Computed values

When the gas-phase dissociation Hacac → CH3C(OH)CHCO + CH3 (parent molecule: acetylacetone (enol)) is calculated with r²SCAN-D4//ωB97X-D3(BJ) (remark: not checked against measurements), the bond dissociation energy at 0 K is 3.54 eV. When the removal of one chlorine atom from an isolated BCl(NH3) molecule to leave B(NH3) is calculated with ωB97M-V//ωB97X-D3(BJ) (remark: not checked against measurements), the bond dissociation energy at 0 K is 5.01 eV. When the gas-phase dissociation HfCp(OMe)3 → Hf(OMe)3 + Cp is calculated with PBE0-D3(BJ)//ωB97X-D3(BJ) (remark: not checked against measurements), the bond dissociation energy at 0 K is 4.05 eV. We ran B2GP-PLYP-D3(BJ)//ωB97X-D3(BJ) on the gas-phase dissociation ZrMe2 → ZrMe + CH3 (remark: not checked against measurements; a ground state's spin is unsure; spin-contaminated) and found that its bond dissociation energy at 0 K is 2.97 eV. We ran CCSD(T)//ωB97X-D3(BJ) on the removal of one fluorine atom from an isolated RhF(NH2) molecule to leave Rh(NH2) (remark: not checked against measurements; a ground state's spin is unsure) and found that its bond dissociation energy at 0 K is 4.27 eV. When the removal of one fluorine atom from an isolated Ta(CF3)F4 molecule to leave Ta(CF3)F3 is calculated with ωB97M-V//ωB97X-D3(BJ) (remark: not checked against measurements), the bond dissociation energy at 0 K is 5.94 eV. We ran ωB97M-V//ωB97X-D3(BJ) on the gas-phase dissociation LuCl3 → LuCl2 + Cl (remark: not checked against measurements) and found that its bond dissociation energy at 0 K is 5.23 eV. We ran B2GP-PLYP-D3(BJ)//ωB97X-D3(BJ) on the gas-phase dissociation SiMeF3 → SiF3 + CH3 (remark: not checked against measurements) and found that its bond dissociation energy at 0 K is 4.27 eV. When the gas-phase dissociation GeMe2(NH2)2 → GeMe(NH2)2 + CH3 is calculated with r²SCAN-D4//ωB97X-D3(BJ) (remark: not checked against measurements), the bond dissociation energy at 0 K is 3.00 eV. We ran B2GP-PLYP-D3(BJ)//ωB97X-D3(BJ) on the gas-phase dissociation HfCp2F → HfCpF + Cp (remark: not checked against measurements) and found that its bond dissociation energy at 0 K is 4.67 eV. When the gas-phase dissociation SiCl3(NH3) → SiCl3 + NH3 is calculated with r²SCAN-D4//ωB97X-D3(BJ) (remark: not checked against measurements), the bond dissociation energy at 0 K is 0.35 eV. We ran ωB97M-V//ωB97X-D3(BJ) on the gas-phase dissociation MoCpMe → MoCp + CH3 (remark: not checked against measurements) and found that its bond dissociation energy at 0 K is 3.03 eV. We ran PBE0-D3(BJ)//ωB97X-D3(BJ) on bond scission in a free RhCl(PF3)2 molecule to form RhCl(PF3) and PF3 (remark: not checked against measurements; a ground state's spin is unsure) and found that its bond dissociation energy at 0 K is 1.99 eV. When the gas-phase dissociation TaCl4 → TaCl3 + Cl is calculated with B2GP-PLYP-D3(BJ)//ωB97X-D3(BJ) (remark: not checked against measurements; a ground state's spin is unsure), the bond dissociation energy at 0 K is 4.39 eV. We ran r²SCAN-D4//ωB97X-D3(BJ) on the removal of one chlorine atom from an isolated FeCl2(CO) molecule to leave FeCl(CO) (remark: not checked against measurements) and found that its bond dissociation energy at 0 K is 3.36 eV. We ran r²SCAN-D4//ωB97X-D3(BJ) on bond scission in a free GaH(OH)2 molecule to form GaH(OH) and OH (remark: not checked against measurements) and found that its bond dissociation energy at 0 K is 4.31 eV. We ran r²SCAN-D4//ωB97X-D3(BJ) on the removal of one chlorine atom from an isolated HfCl3(OH) molecule to leave HfCl2(OH) (remark: not checked against measurements) and found that its bond dissociation energy at 0 K is 5.28 eV. When the removal of one chlorine atom from an isolated SbCl2I molecule to leave SbClI is calculated with CCSD(T)//ωB97X-D3(BJ) (remark: not checked against measurements), the bond dissociation energy at 0 K is 3.26 eV. When the gas-phase dissociation BH(OtBu) → B(OtBu) + H is calculated with B2GP-PLYP-D3(BJ)//ωB97X-D3(BJ) (remark: not checked against measurements), the bond dissociation energy at 0 K is 2.33 eV. We ran r²SCAN-D4//ωB97X-D3(BJ) on the gas-phase dissociation InMe2(CH2tBu) → InMe2 + CH2tBu (remark: not checked against measurements) and found that its bond dissociation energy at 0 K is 2.31 eV. We ran CCSD(T)//ωB97X-D3(BJ) on vapor-phase Zn(NH2) splitting into one zinc atom and NH2 (remark: not checked against measurements) and found that its bond dissociation energy at 0 K is 1.05 eV. When the gas-phase dissociation ZnMe2(NH3) → ZnMe(NH3) + CH3 is calculated with CCSD(T)//ωB97X-D3(BJ) (remark: not checked against measurements), the bond dissociation energy at 0 K is 3.25 eV. We ran CCSD(T)//ωB97X-D3(BJ) on the dissociation of gaseous RuS into Ru and S atoms (remark: not checked against measurements; an atom's spin-orbit lowering may be too small) and found that its bond dissociation energy at 0 K is 3.99 eV. We ran B2GP-PLYP-D3(BJ)//ωB97X-D3(BJ) on the gas-phase dissociation Ru(allyl)Br(CO)3 → RuBr(CO)3 + allyl (remark: not checked against measurements) and found that its bond dissociation energy at 0 K is 2.89 eV. When the gas-phase dissociation SnEt2Cl2 → SnEt2Cl + Cl is calculated with r²SCAN-D4//ωB97X-D3(BJ) (remark: not checked against measurements), the bond dissociation energy at 0 K is 4.00 eV. We ran ωB97M-V//ωB97X-D3(BJ) on bond scission in a free TiCl(NH2) molecule to form TiCl and NH2 (remark: not checked against measurements) and found that its bond dissociation energy at 0 K is 4.03 eV. We ran ωB97M-V//ωB97X-D3(BJ) on the gas-phase dissociation WSCl → WCl + S (remark: not checked against measurements) and found that its bond dissociation energy at 0 K is 5.46 eV. We ran B2GP-PLYP-D3(BJ)//ωB97X-D3(BJ) on the gas-phase dissociation CrMe2 → CrMe + CH3 (remark: not checked against measurements) and found that its bond dissociation energy at 0 K is 1.93 eV. We ran B2GP-PLYP-D3(BJ)//ωB97X-D3(BJ) on the gas-phase dissociation Y(SMe)3 → Y(SMe)2 + SMe (remark: not checked against measurements) and found that its bond dissociation energy at 0 K is 3.89 eV. When the gas-phase dissociation SnH3(SMe) → SnH3 + SMe is calculated with r²SCAN-D4//ωB97X-D3(BJ) (remark: not checked against measurements), the bond dissociation energy at 0 K is 2.76 eV. When the gas-phase dissociation Zn(OEt)2 → Zn(OEt) + OEt is calculated with PBE0-D3(BJ)//ωB97X-D3(BJ) (remark: not checked against measurements; a structure keeps a stray imaginary mode), the bond dissociation energy at 0 K is 3.33 eV. We ran ωB97M-V//ωB97X-D3(BJ) on the gas-phase dissociation ZnMe(nBu) → Zn(nBu) + CH3 (remark: not checked against measurements) and found that its bond dissociation energy at 0 K is 3.14 eV.